According to HSE, double perovskite Sr2YSbO6 has a theoretical Eg of 5.78 eV.
At the r²SCAN level, Mg2RhH4 (No. 71) shows a density ρ of 3.46 g/cm³, an E_hull (compound itself excluded from the hull) of 31 meV per atom, a cohesive energy of 2.96 eV per atom and a D(EF) of 0.07 per eV per atom.
At the r²SCAN level, Al2O3 (Cmc21) shows a formation energy per atom of -3.21 eV per atom. Experimentally, Al2O3 (corundum (α), R-3c) has a formation enthalpy of -399.09 kcal/mol (298 K).
According to r2SCAN0, KLu3F10 (Fm-3m) has a theoretical Eg of 10.37 eV.
According to r²SCAN, RhCu7 (Fm-3m) has a G of 56 GPa and an elastic modulus of 153 GPa.
At the r²SCAN level, Pt2ZrIn (No. 194) shows a net magnetic moment μ of 0.00 μB per atom.
According to r2SCAN+rVV10, half-Heusler ScPdSb (No. 216) has a formation energy per atom of -1.14 eV per atom.
At the r²SCAN level, Li3Ca2Ni3N3 (P2/m) (remark: the magnetic order is undecided) shows a net magnetic moment μ of 0.00 μB per atom.
At the r²SCAN level, SrAg8Ga4 (No. 139) shows a formation energy per atom of -0.07 eV per atom.
At the HSE level, MgGa2Te2S2 (R-3m) shows a theoretical Eg (direct) of 2.69 eV and a theoretical electronic band gap Eg with SOC included of 1.92 eV.
At the r²SCAN level, V5Mn4Os (No. 123) shows a density ρ of 8.28 g/cm³, an E_hull (compound itself excluded from the hull) of 15 meV per atom, a cohesive energy of 4.69 eV per atom and a D(EF) of 0.63 per eV per atom.
According to isotropic Eliashberg theory in r2SCAN, Y3C2 (No. 164) has an isotropic Eliashberg Tc (r2SCAN) of 0.0 K.